DFT results

Crystal; Symmetry; Case; Functional; Remark; Result
GaP; -; Cd-Zn pair (Cd_Ga–Zn_Ga), charge -1, spin 1/2, about Cs symmetry, nucleus: Ga with 4 P at 2.31 to 2.37 Å, 2.31 Å from the atom with the most spin, mean of 2 alike; PBEsol on HSE06 geometries; -; spin density integrated over the atom's Voronoi cell 0.003 electrons
rutile GeO2; P42/mnm; As on Ge's site next to Si on Ge's site, charge 0, spin 1/2, about C2v symmetry, nucleus: Ge with 6 O at 1.87 to 1.92 Å, 2.93 Å from the atom with the most spin; r2SCAN on HSE06 geometries; this charge is never the stable one; spin density integrated over the atom's Voronoi cell 0.008 electrons
C; Fd-3m; N on C's site next to S on C's site, charge +2, spin 1/2, about C3v symmetry, nucleus: C with 1 N at 1.49 Å and 3 C at 1.52 to 1.56 Å, 1.49 Å from the atom with the most spin, mean of 3 alike; r2SCAN on HSE06 geometries; -; spin density integrated over the atom's Voronoi cell -0.007 electrons
4H-SiC; -; pair made of F at the C position and vanadium at the Si position, 4H polytype, charge +1, spin 3/2, on the hexagonal site of C and the quasi-cubic site of Si, about C1 symmetry, nucleus: V with 3 C at 2.00 to 2.04 Å and 1 F at 2.05 Å, part of the defect and with the most spin; r2SCAN on HSE06 geometries; "this charge is never the stable one; a state with opposed spins is lower; the ground state is unsure"; spin density integrated over the atom's Voronoi cell 1.955 electrons
cubic Y2O3; Ia-3; F on O's site next to a vacancy of O, charge 0, spin 1/2, about C1 symmetry, nucleus: Y with 4 O at 2.22 to 2.35 Å and 1 F at 2.58 Å, with the most spin; HSE; -; "spin density integrated over the atom's Voronoi cell 0.299 electrons; Ns↑ − Ns↓ in the atom's PAW sphere 0.010 electrons; net p-electron spin within the atom's projector augmented-wave sphere 0.045 electrons; d-projected spin magnetization within the atom's PAW sphere 0.145 electrons; f component of the site's PAW-sphere spin magnetisation 0.002 electrons"
β-Si3N4; P63/m; Hf-vacancy pair (Hf_Si–v_N), charge -2, spin 1/2, on the N site with 3 Si at a mean 1.74 Å, about Cs symmetry, nucleus: Si with 4 N at 1.68 to 1.76 Å, 3.06 Å from the atom with the most spin; HSE; -; "spin density integrated over the atom's Voronoi cell 0.060 electrons; Ns↑ − Ns↓ in the atom's PAW sphere 0.001 electrons; net p-electron spin within the atom's projector augmented-wave sphere 0.007 electrons; d-projected spin magnetization within the atom's PAW sphere 0.009 electrons"
hexagonal La2O3; P-3m1; Y-Y pair (Y_La–Y_La), charge +1, spin 1/2, about Cs symmetry, nucleus: La with 7 O at 2.36 to 2.69 Å, 2.64 Å from the atom with the most spin; DD-PBE0 on HSE06 geometries; -; spin density integrated over the atom's Voronoi cell -0.006 electrons
Ge; -; substitutional Pt impurity (Pt_Ge), at the measured lattice, charge -1, spin 1/2, about Cs symmetry, nucleus: Ge with 1 Pt at 2.39 Å and 3 Ge at 2.44 to 2.49 Å, 2.39 Å from the atom with the most spin, mean of 2 alike; DD-PBE0 on HSE06 geometries; sensitive to the k-mesh; spin density integrated over the atom's Voronoi cell 0.103 electrons